Computed values

1. α-Al2O3 (space group R-3c), Si_{Al}-Va_{O} complex, charge -1, atom: Al with 5 O at 1.87 to 2.07 Å and 1 Si at 2.34 Å, 2.0 Å from the defect: r2SCAN ΔSCF (remark: such values missed their lab check, which had only other elements) Al 2p XPS chemical shift relative to the defect-free host -1.83 eV, initial-state Al 2p binding-energy shift with respect to the pristine crystal -1.35 eV, core-hole screening component of the aluminum 2p XPS chemical shift vs. the defect-free crystal -0.48 eV
2. wurtzite AlN (space group P63mc), Ga_{Al}-Va_{N} complex, charge +1, atom: Al with 3 N at 1.86 to 1.87 Å, 2.0 Å from the defect: PBEsol ΔSCF on r2SCAN geometries (remark: such values missed their lab check, which had only other elements) Al 2p XPS chemical shift relative to the defect-free host 0.79 eV